Calculated properties

clean ruthenium (0001) surface, reaction [C6H17N2Si]* + Ta(NMe2)5 → NMe2* + [C6H17N2Si]Ta(NMe2)4* (Ta(NMe2)5 = pentakis(dimethylamido)tantalum) at a full inhibitor layer of bis(dimethylamino)dimethylsilane (bound by SiMe2(NMe2)2 → SiC6H17N2* + ½ H2; 1.9 per nm²), less one molecule per cell,, 1.57 nm² supercell; r²SCAN+rVV10 (remark: not checked against measurements; a structure isn't fully relaxed; from a constrained structure, not a true saddle); saddle-point energy relative to the isolated reactants 1.98 eV; activation barrier relative to the adsorbed state 3.23 eV
dried amorphous SiO2, with strained, exposed Si and 1.4 free OH per nm², reaction O-H* + HfCl4 → O-HfCl3* + HCl at a full inhibitor layer of aniline (bound by aniline → C6H6N* + H*; 1.4 per nm²), 1.45 nm² cell; ωB97M-V//r²SCAN+rVV10 (remark: not checked against measurements; one patch of a glass that a learned potential made; the slab has a lower form); saddle-point energy relative to the isolated reactants -0.65 eV; activation barrier relative to the adsorbed state 0.72 eV; inhibitor-induced shift in transition-state energy (inhibited minus uninhibited surface, each at its best site) -0.37 eV; reaction energy from the separated reactants to the adsorbed products -1.17 eV; net reaction energy with reactants and products at infinite separation -0.64 eV
amorphous Si₃N₄ with 4.3×10¹⁴ cm⁻² NH₂ and 4.3×10¹⁴ cm⁻² NH, reaction MoF6 → MoF5* + F* at a full inhibitor layer of acetic acid (bound by AcOH + NH2* → C2H3O2* + NH3; 4.3 per nm²), 1.16 nm² supercell; rev-vdW-DF2//r²SCAN+rVV10 (remark: not checked against measurements; from a constrained structure, not a true saddle; its edge-sharing tetrahedra may be unusually reactive; one patch of a glass that a learned potential made; the slab has a lower form); saddle-point energy relative to the isolated reactants 0.09 eV; activation barrier relative to the adsorbed state 0.53 eV; inhibitor-induced shift in transition-state energy (inhibited minus uninhibited surface, each at its best site) 0.53 eV
clean tungsten (110) surface, reaction [CH3S]* + HfCl4 → Cl* + [CH3S]HfCl3 at a full inhibitor layer of methanethiol (bound by MeSH → CH3S* + ½ H2; 8.1 per nm²), less one molecule per cell,, 1.48 nm² supercell; rev-vdW-DF2//r²SCAN+rVV10 (remark: not checked against measurements; a lower path may exist; the reference layer relaxed to a lower form); saddle-point energy relative to the isolated reactants 0.93 eV; activation barrier relative to the adsorbed state 1.29 eV
clean molybdenum (110) surface, reaction [C4H9S]* + Mo(NtBu)2(NMe2)2 → NMe2* + [C4H9S]Mo(NtBu)2(NMe2) (Mo(NtBu)2(NMe2)2 = bis(tert-butylimido)bis(dimethylamido)molybdenum) at a full inhibitor layer of butanethiol (bound by BuSH → C4H9S* + ½ H2; 5.9 per nm²), less one molecule per cell,, 1.54 nm² supercell; optB88-vdW//r²SCAN+rVV10 (remark: not checked against measurements; an inhibitor lifts off the surface, over an unknown barrier; from a constrained structure, not a true saddle); saddle-point energy relative to the isolated reactants 5.09 eV
OH-terminated amorphous Al₂O₃ (7.2 OH nm⁻²), reaction Mo(CO)6 → Mo(CO)5* + CO at a full inhibitor layer of hexanethiol (bound by HexSH + OH* → C6H13S* + H2O; 4.5 per nm²), 1.11 nm² supercell; HSE06-D3(BJ)//r²SCAN+rVV10 (remark: not checked against measurements; from a constrained structure, not a true saddle; one patch of a glass that a learned potential made; the slab has a lower form); saddle-point energy relative to the isolated reactants 4.80 eV; activation barrier relative to the adsorbed state 5.29 eV
clean TiN(100), reaction Mo(C6H6)2 → C12H11Mo* + H* (by C-H scission, on the surface's metal atoms) at a full inhibitor layer of butanethiol (bound by BuSH → C4H9S* + ½ H2; 5.6 per nm²), 1.78 nm² supercell; optB88-vdW//r²SCAN+rVV10 (remark: not checked against measurements; a structure isn't fully relaxed; from a constrained structure, not a true saddle; the inhibitors move aside, over an unknown barrier; the reference layer relaxed to a lower form); saddle-point energy relative to the isolated reactants 6.66 eV; inhibitor-induced shift in transition-state energy (inhibited minus uninhibited surface, each at its best site) 6.35 eV
amorphous HfO2 with 6.7 OH per nm², reaction O-H* + Ru(EtCp)2 → O-Ru(EtCp)* + EtCpH (Ru(EtCp)2 = bis(ethylcyclopentadienyl)ruthenium) at a full inhibitor layer of butylphosphonic acid (bound by BuPO3H2 + OH* → PC4H10O3* + H2O; 3.3 per nm²), 1.19 nm² cell; r²SCAN+rVV10 (remark: not checked against measurements; one patch of a glass that a learned potential made); saddle-point energy relative to the isolated reactants 2.81 eV; activation barrier relative to the adsorbed state 3.60 eV; inhibitor-induced shift in transition-state energy (inhibited minus uninhibited surface, each at its best site) 2.14 eV; reaction energy from the separated reactants to the adsorbed products 2.75 eV; net reaction energy with reactants and products at infinite separation 2.02 eV